Calculated properties

Fm-3m BaO(100) on F-43m VFeSb(100), fit 2 by r2SCAN+rVV10 with HSE06 band edges -> valence band offset ΔE_v (positive if lower in VFeSb) -1.68 eV, conduction band offset ΔE_c (positive if lower in VFeSb) 0.101 eV
tetragonal barium orthoplumbate (101)/rhombohedral barium hexafluorotitanate (11-20) by r2SCAN+rVV10 with HSE06 band edges -> valence band offset ΔE_v (positive if lower in BaTiF6) 4.83 eV, conduction band offset ΔE_c (positive if lower in BaTiF6) 0.597 eV
cubic aluminum arsenide (111)A/trigonal lanthanum oxide (0001) by r2SCAN+rVV10 with HSE06 band edges -> valence band offset ΔE_v (positive if lower in La2O3) 3.26 eV, conduction band offset ΔE_c (positive if lower in La2O3) -0.0353 eV
hexagonal gallium nitride (10-10)/trigonal calcium metaantimonate (11-20), lattice match 2 by r2SCAN+rVV10 with HSE06 band edges -> valence band offset ΔE_v (positive if lower in CaSb2O6) 1.91 eV, conduction band offset ΔE_c (positive if lower in CaSb2O6) 0.307 eV
cubic cadmium telluride (110)/monoclinic magnesium tungstate (010) by r2SCAN+rVV10 with HSE06 band edges -> valence band offset ΔE_v (positive if lower in MgWO4) 2.55 eV, conduction band offset ΔE_c (positive if lower in MgWO4) -0.967 eV
I4/mmm Ba2ZrO4(001) on P-4m2 AlInP2(100) [zincblende (110)] by r2SCAN+rVV10 with HSE06 band edges -> valence band offset ΔE_v (positive if lower in AlInP2) -1.29 eV, conduction band offset ΔE_c (positive if lower in AlInP2) 1.13 eV
tetragonal hafnium oxide (001)/cubic silicon (100) by r2SCAN+rVV10 with HSE06 band edges -> valence band offset ΔE_v (positive if lower in Si) -4.35 eV, conduction band offset ΔE_c (positive if lower in Si) 0.839 eV [measured: the interface of Si with HfO2: valence band offset 2.5 eV (Si's edge is the higher, film, internal photoemission), conduction band offset 1.5 eV (HfO2's edge is the higher, approximate)]
cubic aluminum arsenide (110)/cubic silicon (100), lattice match 2 by r2SCAN+rVV10 with HSE06 band edges -> valence band offset ΔE_v (positive if lower in Si) -0.599 eV, conduction band offset ΔE_c (positive if lower in Si) 0.265 eV
cubic zinc sulfide (110)/rhombohedral TiNb3O6 (10-11) by r2SCAN+rVV10 with HSE06 band edges -> valence band offset ΔE_v (positive if lower in TiNb3O6) -0.666 eV, conduction band offset ΔE_c (positive if lower in TiNb3O6) 1.39 eV
zinc-blende aluminum antimonide (110)/hexagonal lithium peroxide (11-20) by r2SCAN+rVV10 with HSE06 band edges -> valence band offset ΔE_v (positive if lower in LiO) 2.85 eV, conduction band offset ΔE_c (positive if lower in LiO) 0.0471 eV
orthorhombic Ca3VN3 (100)/hexagonal aluminum nitride (11-20) by r2SCAN+rVV10 with HSE06 band edges -> valence band offset ΔE_v (positive if lower in AlN) 1.35 eV, conduction band offset ΔE_c (positive if lower in AlN) -2.39 eV
orthorhombic germanium selenide (001)/tetragonal magnesium silicon arsenide (100) by r2SCAN+rVV10 with HSE06 band edges -> valence band offset ΔE_v (positive if lower in MgSiAs2) -0.228 eV, conduction band offset ΔE_c (positive if lower in MgSiAs2) -0.653 eV
half-Heusler NdPdBi (110)/tetragonal tin dioxide (110) by r2SCAN+rVV10 with HSE06 band edges (remark: 4f levels left out) -> valence band offset ΔE_v (positive if lower in SnO2) 3.61 eV, conduction band offset ΔE_c (positive if lower in SnO2) 0.967 eV
tetragonal CdZnTe2 (100) [zincblende (110)]/tetragonal copper gallium sulfide (110) by r2SCAN+rVV10 with HSE06 band edges -> valence band offset ΔE_v (positive if lower in CuGaS2) 0.217 eV, conduction band offset ΔE_c (positive if lower in CuGaS2) -0.437 eV
tetragonal HgCdTe2 (100) [zincblende (110)]/cubic copper niobium selenide (110) by r2SCAN+rVV10 with HSE06 band edges -> valence band offset ΔE_v (positive if lower in Cu3NbSe4) 0.295 eV, conduction band offset ΔE_c (positive if lower in Cu3NbSe4) -1.42 eV
tetragonal Zr3GeO8 (101)/hexagonal gallium nitride (11-20), lattice match 2 by r2SCAN+rVV10 with HSE06 band edges -> valence band offset ΔE_v (positive if lower in GaN) -1.90 eV, conduction band offset ΔE_c (positive if lower in GaN) 0.620 eV
rhombohedral RbHoSe2 (0001)/cubic barium fluoride (111) by r2SCAN+rVV10 with HSE06 band edges (remark: 4f levels left out) -> valence band offset ΔE_v (positive if lower in BaF2) 5.72 eV, conduction band offset ΔE_c (positive if lower in BaF2) -0.553 eV
orthorhombic indium phosphate (010)/tetragonal Sr4P2O (110), lattice match 2 by r2SCAN+rVV10 with HSE06 band edges -> valence band offset ΔE_v (positive if lower in Sr4P2O) -3.10 eV, conduction band offset ΔE_c (positive if lower in Sr4P2O) -0.481 eV
trigonal Ag2BaS2 (0001)/rhombohedral bismuth telluride (0001) by r2SCAN+rVV10 with HSE06 band edges -> valence band offset ΔE_v (positive if lower in Bi2Te3) 0.270 eV, conduction band offset ΔE_c (positive if lower in Bi2Te3) 1.99 eV
β-ThCl4 (001)/monoclinic gallium oxide (100) by r2SCAN+rVV10 with HSE06 band edges -> valence band offset ΔE_v (positive if lower in Ga2O3) 0.189 eV, conduction band offset ΔE_c (positive if lower in Ga2O3) 1.10 eV
R-3m Ba2NF(10-14) on Fm-3m Ar(100) by r2SCAN+rVV10 with HSE06 band edges -> valence band offset ΔE_v (positive if lower in Ar) 8.26 eV, conduction band offset ΔE_c (positive if lower in Ar) -0.313 eV
rhombohedral LaCuO2 (01-12)/monoclinic zirconia (111) by r2SCAN+rVV10 with HSE06 band edges -> valence band offset ΔE_v (positive if lower in ZrO2) 1.30 eV, conduction band offset ΔE_c (positive if lower in ZrO2) -0.0813 eV
hexagonal ScAl3C3 (0001)/tetragonal magnesium fluoride (110) by r2SCAN+rVV10 with HSE06 band edges -> valence band offset ΔE_v (positive if lower in MgF2) 6.53 eV, conduction band offset ΔE_c (positive if lower in MgF2) -2.37 eV
trigonal Ge2As2Te5 (0001)/cubic indium phosphide (111)B by r2SCAN+rVV10 with HSE06 band edges -> valence band offset ΔE_v (positive if lower in InP) -0.0378 eV, conduction band offset ΔE_c (positive if lower in InP) -0.968 eV